At the r²SCAN level, ordered Cd0.25Mg0.25Zn0.5O (space group Amm2) (remark: doubtful: it includes the strain energy of another functional's geometry) shows a ΔE_mix vs. Amm2 CdZn3O4 and Amm2 CdMg3O4 of -2.753 meV/atom.